Simulation summary

MAX-phase CGaV₂, Hf_Ga center, 1 of 8 replaced
functional: DFT-HSE06
density of states within about 0.4 eV of the Fermi level: 0.410 states/eV per atom

AuGa₃Ni₄ [P4/mmm, #123], Au_Ni× center, 32 atoms/cell
functional: DFT-r2SCAN
density of states within about 0.4 eV of the Fermi level: 0.469 states/eV per atom

Ag₃Cu₃Sb₂Sn₂ [Pm, #6]
functional: DFT-r2SCAN
remark: doubtful
density of states within about 0.4 eV of the Fermi level: 0.373 states/eV per atom

IrO2 [Pa-3], Br substituting for O, 6.25% Br
functional: DFT-HSE06
density of states within about 0.4 eV of the Fermi level: 0.452 states/eV per atom